Simulation summary

| compound | symmetry | functional | result |
|---|---|---|---|
| calcium rhodium oxide (CaRh2O4) | Pnma | HSE06 | lattice contribution to the thermal conductivity at 300 K, maximum over all directions (Boltzmann transport, HSE06) 40.61 W/m·K; κ_L enhancement of the isotopically pure crystal over natural abundance at 300 K in HSE06 1.31 % |
| magnesium beryllium telluride (MgBe2Te3) | Cc | HSE06 | lattice contribution to the thermal conductivity at 300 K, maximum over all directions (Boltzmann transport, HSE06) 16.72 W/m·K |
| beta-MoSi2 | - | HSE06 | lattice contribution to the thermal conductivity at 300 K, maximum over all directions (Boltzmann transport, HSE06) 25.43 W/m·K |
| potassium sulfide (K2S3) | Cmc2_1 | HSE06 | lattice contribution to the thermal conductivity at 300 K, maximum over all directions (Boltzmann transport, HSE06) 0.73 W/m·K |